C₂H₂O₄Pb (lead formate) (P2₁2₁2₁) / r2SCAN+rVV10 shifted to the HSE06 gap / n (E ∥ a, λ = 589 nm): 1.89 / refractive index at 589 nm for light polarized along b: 1.84 / n (E ∥ c, λ = 589 nm): 1.86